DFT results

PBEsol gives Sn6Ba2Li in P-3m1 a bulk modulus of 37 GPa.

r2SCAN gives Ac4GeSe3 in I4/mmm a bulk modulus of 62 GPa.

r2SCAN gives Sn3SbTe2 in Pnma a bulk modulus of 40 GPa.

r2SCAN+rVV10 predicts that LiSbTe2 in R-3m has a bulk modulus of 35 GPa.

r2SCAN predicts that WBi6O12 in R-3 has a bulk modulus of 67 GPa.

r2SCAN+U predicts that MnMgGe2O6 in C2/c has a bulk modulus of 122 GPa.

r2SCAN predicts that Ga3Y2 in Cmcm has a bulk modulus of 77 GPa.

r2SCAN gives Pb3Au in I-42m a bulk modulus of 54 GPa.

r2SCAN+rVV10 gives BeCdSe2 in I-42d a bulk modulus of 66 GPa.

r2SCAN+rVV10 gives Zn5Rb2Sb4 in Cmcm a bulk modulus of 40 GPa.

r2SCAN gives RuCuO4 in P2/c a bulk modulus of 178 GPa.

r2SCAN predicts that Ti2O9P2 in C2/m has a bulk modulus of 90 GPa.

r2SCAN gives SnAg2Ba2 in C2/c a bulk modulus of 37 GPa.

r2SCAN+rVV10 gives BiPtSe in P213 a bulk modulus of 106 GPa.

r2SCAN+U gives VTaSr2O6 in I4/m a bulk modulus of 173 GPa.

r2SCAN+rVV10 gives Hg2Ni2Mg3 in Cmmm a bulk modulus of 65 GPa.

r2SCAN+rVV10 gives GaMg4Li3 in R-3m a bulk modulus of 35 GPa.

r2SCAN predicts that SnBeK2Te4 in I-42m has a bulk modulus of 21 GPa.

r2SCAN gives Ru3ZrC in Pm-3m a bulk modulus of 277 GPa.

r2SCAN+rVV10 gives Ag6CaGe2 in P-3m1 a bulk modulus of 76 GPa.

r2SCAN+U predicts that GaCuTeO6 in P42nm has a bulk modulus of 202 GPa.

r2SCAN gives Ge3P4 in I-42m a bulk modulus of 58 GPa.

r2SCAN+D4 gives Nd(C4H10O4)Cl3·6H2O in P-1 a bulk modulus of 27 GPa.

r2SCAN gives CdPtSr in Pnma a bulk modulus of 67 GPa.